Simulation summary

| Compound | Symmetry | Theory | Compression modulus [GPa] |
|---|---|---|---|
| Tl$_2$TeS$_4$ | I4/m, #87 | GGA-PBEsol | 17 |
| PtZnIn | F-43m | PET-OMAD-S (machine-learned potential) | 102 |
| NaAgS | P-6m2, #187 | MACE-MPA-0 (machine-learned potential) | 36 |
| Lu$_3$ScB$_8$ | P6/mmm, #191 | GGA-PBEsol | 190 |
| LiAg$_2$Cu$_2$ | Cmcm, #63 | GGA-PBEsol | 101 |
| ScPt$_5$Al$_2$ | I4/mmm, #139 | r²SCAN | 210 |
| RuRhPt2 | P4/mmm | PET-OMAD-S (machine-learned potential) | 291 |
| ordered Mg$_{0.8}$Zn$_{0.2}$O | R-3m, #166 | GGA-PBEsol | 163 |
| In$_7$Pb$_2$ | P-31m, #162 | GGA-PBEsol | 46 |
| Au$_2$Pd$_2$SnSb | R3m, #160 | GGA-PBEsol | 108 |
| Hg4SeTe3 | Pmm2 | Stillinger-Weber (force field) | 44 |
| Ba$_2$Ag$_2$SO$_3$ | Fmmm, #69 | MACE-MPA-0 (machine-learned potential) | 67 |
| ordered In$_{0.25}$Al$_{0.75}$Se | P6$_3$mc, #186 | PET-MAD-S 1.6+D3(BJ) (machine-learned potential) | 31 |
| BaMgCu$_2$Al$_2$ | P-3m1, #164 | PET-MAD-S 1.6 (machine-learned potential) | 55 |
| Mg$_3$Pd$_4$Zn$_2$ | P-3m1, #164 | PET-MAD-S 1.6 (machine-learned potential) | 98 |
| TiRh$_2$Al$_3$ | Pm, #6 | PET-MAD-S 1.6 (machine-learned potential) | 141 |
| Ni$_2$SnIn | P4/mmm, #123 | SevenNet-l3i5 (machine-learned potential) | 103 |
| MgCd2PClI2 | Pm | MACE-MPA-0 (machine-learned potential) | 16 |
| Mg2Hf2GeO8 | C2 | MACE-MPA-0+D3(BJ) (machine-learned potential) | 127 |
| AuSbO$_2$ | P2$_1$/m, #11 | MACE-MPA-0 (machine-learned potential) | 38 |
| RbNa$_4$AuP$_2$ | R-3m, #166 | HSE03 | 21 |
| Ti2AuC | R-3m | GGA-PBEsol | 176 |
| ordered Ga$_{0.75}$Al$_{0.25}$Sb$_{0.25}$As$_{0.75}$ | P3m1, #156 | GGA-PBEsol | 64 |
| ordered PbSi$_{1.5}$Ge$_{1.5}$ | Cm, #8 | DFT-LDA | 64 |
| ZnCd$_2$C$_3$N$_6$ | C2/m, #12 | PET-OMat-S (machine-learned potential) | 90 |
| K2MgBr2I2 | I4/mmm | SevenNet-0 (machine-learned potential) | 18 |
| HfAg$_5$ | P4/mmm, #123 | MACE-MPA-0 (machine-learned potential) | 87 |
| La$_7$Zn | Fm-3m, #225 | SevenNet-0 (machine-learned potential) | 27 |
| Sc$_6$NiPd$_2$Zn$_3$ | Cmmm, #65 | r²SCAN | 98 |
| SrGeSn$_2$O$_6$ | Imm2, #44 | SevenNet-0+D3(BJ) (machine-learned potential) | 120 |
| ordered ZrS$_{0.5}$Se$_{0.5}$Te | P3m1, #156 | vdW-DF3-opt2 | 30 |
| Y$_2$Hf$_2$RuIr$_3$ | I4mm, #107 | MACE-MPA-0 (machine-learned potential) | 157 |